With PBEsol+U, we obtain for the point defect Pb_Sb in a sheet of CoSb2O3Br2 (25% Pb substitution) (remark: not the ground state) a net spin magnetisation per cell of 7 μ_B and a max. atomic spin moment ms of 2.957 μ_B.
Calculations on tetragonal Mn3Cr2V in P4/mmm with DFT-r2SCAN (remark: doubtful: the cells may be in different spin or electronic states, so their differences needn't come from the stated change) yield a cell volume per atom of 11.1 Å³ per atom.